Simulation summary

1. TlAsO₄ (Cmcm): DFT (r2SCAN) mean atomic volume 14 Å³ per atom
2. Ba₃MnPu₂O₉ (P-3m1): r2SCAN+U mean atomic volume 15 Å³ per atom
3. YNi₂Zn₁₀ (Cmcm): DFT (r2SCAN) mean atomic volume 14 Å³ per atom
4. Mg3HfZr2N6 (C2/m): DFT (r2SCAN) mean atomic volume 11 Å³ per atom
5. Hf3Ni3PdAs4 (Pm): DFT (r2SCAN) mean atomic volume 16 Å³ per atom
6. Zr₄Pt₂N (Fd-3m): DFT (r2SCAN) mean atomic volume 18 Å³ per atom
7. Ce₂RuRh₃P₄ (P-4m2): DFT (r2SCAN) mean atomic volume 16 Å³ per atom
8. ErRhSi (Pnma): DFT (r2SCAN) mean atomic volume 17 Å³ per atom